Formula & Space group & Case & Method & Remark & Result \\
\hline
amorphous In-Zn-O with In:Zn = 1:2 & - & O atom (bonded to 2 In and 2 Zn; 3.99 Å from the defect) at an O vacancy holding one H (charge +1; as H on metal; the missing O was bonded to 1 In and 3 Zn; nearest metals Zn at 1.6 Å, Zn at 2.3 Å, In at 2.3 Å, Zn at 2.9 Å and Zn at 3.6 Å) & HSE06 on r2SCAN geometries & such values missed their lab check; a learned potential made the glass; includes a lasting rearrangement of the glass & ¹⁷O C_Q 4.11 MHz \\
transition state in the aqueous cleavage of the Sc-O bond of Sc(OH)2(H2O)-OSc(OH)2(H2O) (a cluster model of Sc2O3) by OH⁻ & - & 3 further explicit waters, etchant at 1 mol/L, hydrolysis; at this point: Sc-O breaks & ωB97M-V/SMD//B3LYP-D4 & - & Wiberg bond index of the Sc–O bond to the leaving group 0.07; IAO-derived charge of the scandium center 1.36 e; leaving O atom charge (IAO) -0.90 e \\
interstitial hydrogen close to the interface of m-HfO2(001) with amorphous SiO2 & - & on the a-SiO2 side, 0.5 Å from interface 1, bonds: 1 O at charge +1, 2 Hf at charge -1 & HISS & one site in one model; the H stays a proton, with its electrons on the stack's own atoms; its depth differs with its charge; the same calculation in HSE06 missed its lab check & effective correlation energy U_eff at charge state 0 -2.27 eV \\
the gas-phase reaction Al(CH3CH(CH2)CH3)2Cp → Al(CH3CH(CH2)CH3)(CH3)Cp + CH3CHCH2 & - & - & PBE0-D3(BJ) & the same calculation in ωB97M-V missed its lab check on main-group barriers; a bond opens before this saddle, over an unknown barrier & enthalpy of activation at 298 K for a single step 173.8 kJ/mol; activation entropy at 298 K and 1 bar (one step) -17 J/(mol K) \\
single Ru adatom on graphene under 3% of biaxial tension & - & - & DFT-PBEsol & the same calculation in r2SCAN+rVV10 missed its lab check on barriers & Ed (hopping, easiest direction) 0.933 eV \\
low-density a-InGaZnO4 model with ρ = 4.75 g·cm⁻³ & - & O atom (bonded to 2 In, 1 Ga and 1 Zn; to 2 In and 1 Ga without the defect; 3.58 Å from the defect) at interstitial H (charge +1; as a hydroxyl; nearest metals In at 2.6 Å, In at 2.7 Å, Zn at 3.0 Å, Zn at 3.6 Å and Zn at 3.8 Å) & DFT (r2SCAN) & such values missed their lab check; a learned potential made the glass & ¹⁷O C_Q -3.80 MHz; electric field gradient asymmetry parameter 0.45 \\
α-cristobalite SiO2(101) surface with 4.9 single silanols/nm² & - & etch step (*O)3SiH + HF(g) → (*O)2SiHF + *OH (HF breaking the Si-O back bond), 1.63 nm² surface cell & r2SCAN+rVV10 & this method missed its lab check on barriers & forward barrier from the adsorbed state 1.46 eV; TS energy relative to isolated reactants 0.78 eV; energy barrier for the reverse reaction 0.80 eV \\
gas-phase ligand exchange Rh(Me-amd)(CO)2 + AlH3 → RhH(CO)2 + AlH2(Me-amd) & - & Me-amd: N,N'-dimethylacetamidinate & ωB97X-D3(BJ) & - & entropy of reaction at 298 K and 1 bar 38.9 J/(mol K); ΔZPE of reaction 3.7 kJ/mol \\
CH2NH(ads) → CH2N(ads) + H(ads) on HfN(100) with mixed Hf/N termination & - & - & harmonic transition-state theory on RPBE//rev-vdW-DF2 & the program warned about an electronic state & decadic logarithm of the forward rate coefficient in s⁻¹ at 200 °C -2.9; decadic logarithm of the forward rate coefficient in s⁻¹ at 300 °C -0.1; decadic logarithm of the forward rate coefficient in s⁻¹ at 400 °C 1.9; log10 of the backward rate constant in site⁻¹ s⁻¹ at 300 °C and unit coverages -1.6; log10 of the reactive sticking coefficient at 300 °C -4.5 \\
(111) surface of silicon with one H atop every top-layer Si atom & - & etch step (*Si)GeF3 + F2(g) → *SiF + GeF4(g) (F2 breaking the last Ge-Si back bond), 1.15 nm² surface cell & HSE06-D3(BJ)//r2SCAN+rVV10 & not checked against measurements & ΔE (separated reactants → separated products) -6.12 eV \\
one Li atom on free-standing graphene with a six-atom hole (one ring) & - & - & RPBE on r2SCAN+rVV10 geometries & the same calculation in r2SCAN+rVV10 missed its lab check & E_bind at the most favourable binding site, free-atom reference, positive when bound 3.57 eV; ΔE_min (ref. adatom on pristine sheet) -2.54 eV \\
W & No. 229 & substitutional Ir dopant & LAK + defect scattering theory & - & residual resistivity per atomic percent in the dilute limit 10.2 μΩ cm per at.% \\